First-principles data

Task: estimate the r2SCAN on geometries relaxed in each spin result for gaseous Ti(C7H7)(C5H5) (C7H7 has SMILES C1=CC=C[CH-]C=C1) (from the crystal with space group Pnma, 4 formula units per primitive cell, hypothetical packing copied from the Zr analogue).
Answer: energy of the S = 1 state relative to the S = 0 state 102 kJ/mol

Task: estimate the r2SCAN on an unrelaxed geometry taken from a crystal result for gaseous Ti(C14H16Ge) (C14H16Ge has SMILES [CH3][Ge]([CH3])([C]1=CC=CC=C[CH-]1)[c-]1cccc1) (from the crystal with space group Pnma, 4 formula units per primitive cell).
Answer: energy of the S = 1 state relative to the S = 0 state 131 kJ/mol

Task: estimate the r2SCAN on an unrelaxed geometry taken from a crystal result for gaseous W(NtBu)2(py)2Cl2 (from the crystal with space group Pna21, 4 formula units per primitive cell).
Answer: energy of the S = 1 state relative to the S = 0 state 250 kJ/mol

Task: estimate the r2SCAN on an unrelaxed geometry taken from a crystal result for gaseous Ti(C11H21Si2)(C5H4SiMe3)Cl2 (C11H21Si2 has SMILES C[Si](C)(C)c1cc[c-]([Si](C)(C)C)c1, C5H4SiMe3 has SMILES C[Si](C)(C)c1cc[cH-]c1) (from the crystal with space group P21/c, 4 formula units per primitive cell).
Answer: energy of the S = 1 state relative to the S = 0 state 201 kJ/mol

Task: estimate the r2SCAN on an unrelaxed geometry taken from a crystal result for gaseous Hf(C17H29)(C7H7) (C17H29 has SMILES CC(C)c1c[c-](C(C)C)c(C(C)C)c1C(C)C, C7H7 has SMILES C1=CC=C[CH-]C=C1) (from the crystal with space group P21/c, 4 formula units per primitive cell, hypothetical packing copied from the Zr analogue).
Answer: energy of the S = 1 state relative to the S = 0 state 187 kJ/mol

Task: estimate the r2SCAN on an unrelaxed geometry taken from a crystal result for gaseous Ti(C7H13BN)Cl3 (from the crystal with space group P21, 2 formula units per primitive cell).
Answer: energy of the S = 1 state relative to the S = 0 state 203 kJ/mol

Q: What does r2SCAN on an unrelaxed geometry taken from a crystal give for gaseous Rh2(C14H18)(CO)4 (C14H18 has SMILES CC1=C(C)C2=C(C)C(C)=C(C)C2=C1C) (from the crystal with space group P21/c, 4 formula units per primitive cell)?
A: The energy of the S = 1 state relative to the S = 0 state is 197 kJ/mol, the energy of the S = 2 state relative to the S = 0 state is 501 kJ/mol and the energy of the S = 3 state relative to the S = 0 state is 846 kJ/mol.